First-principles data

compound	symmetry	case	theory	remark	result
rhombohedral Ag$_6$BiPS$_6$	R3	-	PBEsol+D3(BJ)	-	electron effective mass 0.47 electron masses
rhombohedral Ag$_6$SeO$_6$	R$\bar{3}$	(11$\bar{2}$0) biaxial strain, ε$_∥$ = +2%, ε$_⊥$ = 0	DFT-HSE06	-	calculated band gap 0.92 eV
tetragonal SrAg$_6$As$_2$	P4/mmm	-	PET-MAD-S 1.6 (machine-learned potential)	-	shear modulus (Hill average) 22.06 GPa; Young's modulus (Hill average) 59.81 GPa; elastic constant C11 98.78 GPa; elastic constant C12 43.55 GPa; elastic constant C13 61.67 GPa; elastic constant C33 93.10 GPa
HfCaNa₂Te₄	P2/m, monoclinic	-	PET-MAD-S 1.6+D3(BJ) (machine-learned potential)	-	volume 29.5 Å³ per atom
rhombohedral BaMgF$_2$	R$\bar{3}$m	-	PET-MAD-S 1.6 (machine-learned potential)	without LO-TO splitting	highest zone-center phonon 409 cm⁻¹
CdZn4Se3Te2	Cm	+1.6% biaxial strain in the (001) plane, other dimensions held	DFT-r2SCAN	-	energy relative to the unstrained cell 5.027 meV/atom; mean in-plane stress, positive in tension 1.861 GPa
cubic CrMg$_6$	Fm$\bar{3}$m	-	DFT-HSE06	not the ground state	magnetic moment 0.58 μB per atom
rhombohedral VS$_2$	R$\bar{3}$m	-	DFT-HSE06	not the ground state; doubtful	density of states within about 0.2 eV of the Fermi level 0.591 states/eV per atom; mean Fermi velocity 3.908 10⁵ m/s
orthorhombic PF$_3$	Ama2	-	rev-vdW-DF2	-	onset of strong absorption (10 per μm) 5.887 eV; reflectance at 589 nm 4.156 %; refractive index at 589 nm 1.512; extinction coefficient at 589 nm 0.000; refractive index at 193 nm 1.750; extinction coefficient at 193 nm 1.004
tetragonal Fe$_8$S$_4$TeSe$_3$	I4mm	+1.2% strain applied along the [100] axis	rev-vdW-DF2	-	volume 17.5 Å³ per atom
tetragonal Mn$_2$IrCo$_2$CuAl$_2$	P$\bar{4}$m2	ordered P$\bar{4}$m2 structure with 67% unlike-atom pairs	vdW-DF2	doubtful: it includes the strain energy of another functional's geometry	energy relative to the P-4m2 order with 100% unlike pairs 0.876 meV/atom
BeHg2Zn2Se5	R3m	-	DFT-PBEsol	-	bulk modulus 59 GPa
Sr2TaO4	I4/mmm	-	rSCAN	-	density of states within about 0.2 eV of the Fermi level 0.358 states/eV per atom
orthorhombic CoPd$_2$Ni$_5$	Cmmm	-	DFT-PBEsol	-	volume 11.5 Å³ per atom
tetragonal HfTa$_2$Ge$_2$	P4/mbm	-	HSEsol+SOC	-	density of states within about 0.2 eV of the Fermi level 0.175 states/eV per atom
rock salt RbF	Fm$\bar{3}$m	uniaxial strain ∥ [001]: +2%, transverse dimensions constant	WC	-	electron effective mass 0.47 electron masses
hexagonal Mg$_2$Ag$_3$Cd$_3$	P$\bar{6}$m2	-1.6% strain applied along the [1$\bar{1}$00] axis	DFT-r2SCAN	-	volume 18.8 Å³ per atom
orthorhombic Pb$_8$Se$_5$STe$_2$	F222	-	DFT (LDA)	doubtful: it includes the strain energy of another functional's geometry	formation energy -0.53 eV per atom
Y2V2O7	Fd-3m	at 3 GPa	DFT-PBEsol	doubtful	density of states within about 0.4 eV of the Fermi level 0.476 states/eV per atom
trigonal In$_2$Al$_6$As$_7$Bi	P3m1	-	PET-OMat-S (machine-learned potential)	-	volume 25.9 Å³ per atom
monoclinic Pb$_5$SO$_8$	P2$_1$/c	under biaxial strain of +1% in the (001) plane	DFT-HSE06	-	calculated band gap 3.34 eV
tetragonal Al$_2$GeS	I$\bar{4}$2d	under 4 GPa pressure	DFT-HSE06	-	change in volume -5.086 %
rhombohedral SbBPAs	R3m	-	PET-OMAD-S (machine-learned potential)	-	formation energy 0.02 eV per atom
tetragonal GaScB$_2$N$_4$	I$\bar{4}$m2	-	DFT-PBEsol	-	lowest optical phonon at the zone centre (negative if imaginary) -462.5 cm⁻¹
cubic CsRbNaYCl$_6$	F$\bar{4}$3m	-	DFT-PBEsol	-	lowest optical phonon at the zone centre (negative if imaginary) -38.36 cm⁻¹; mean electronic relative permittivity 2.789; long-wavelength refractive index (mean over directions) 1.670; birefringence (extraordinary less ordinary index) 0.000
tetragonal Co$_3$Al$_2$	P4/mmm	under biaxial strain of +1.5% in the (001) plane	SevenNet-0 (machine-learned potential)	-	volume 11.7 Å³ per atom
cubic Rb$_2$NaSmCl$_6$	Fm$\bar{3}$m	-	PBEsol+SOC	-	largest spin moment on one atom 4.971 μB; largest orbital moment on one atom, in size 2.432 μB
hexagonal Sb$_3$Se$_4$	P6$_3$/m	-	DFT-r2SCAN	-	density of states within about 0.4 eV of the Fermi level 0.417 states/eV per atom
hexagonal LuV$_2$	P6/mmm	-	DFT-PBEsol	-	density of states within about 0.2 eV of the Fermi level 1.211 states/eV per atom; mean Fermi velocity 2.503 10⁵ m/s; shear modulus (Hill average) 37.08 GPa; Young's modulus (Hill average) 100.4 GPa; elastic constant C11 181.1 GPa; elastic constant C12 92.70 GPa
AsSeBr	P3m1	-	r²SCAN+D3(BJ)	-	onset of strong absorption (10 per μm) 1.696 eV; reflectance at 589 nm 40.74 %; refractive index at 589 nm 4.329; extinction coefficient at 589 nm 0.906; refractive index at 193 nm 0.628; extinction coefficient at 193 nm 1.851
cubic CaIn	Pm$\bar{3}$m	-	v2-sregTM	-	density of states within about 0.2 eV of the Fermi level 0.479 states/eV per atom; mean Fermi velocity 8.969 10⁵ m/s
tetragonal Sc$_3$Ni$_2$Ag	P4/mmm	-	DFT-r2SCAN	-	density of states within about 0.2 eV of the Fermi level 0.663 states/eV per atom; shear modulus (Hill average) 40.41 GPa; Young's modulus (Hill average) 107.3 GPa; elastic constant C11 154.5 GPa; elastic constant C12 82.33 GPa; elastic constant C13 77.74 GPa